DFT results

Task: estimate the r²SCAN result for Nb1 O6 Sb1 Sr1 [P-31c, trigonal].
Answer: ∂E$_{g}$/∂p 16.2 meV/GPa, computed band gap volume deformation potential -1.40 eV and bulk modulus under hydrostatic loading 86.5 GPa

Q: What does r²SCAN give for Sr5Ag2O8 [I4/mmm]?
A: The ∂E$_{g}$/∂p is 9.5 meV/GPa, the computed band gap volume deformation potential is -0.94 eV, the computed change in the smallest direct energy gap per unit volumetric strain is -0.73 eV and the bulk modulus under hydrostatic loading is 98.6 GPa.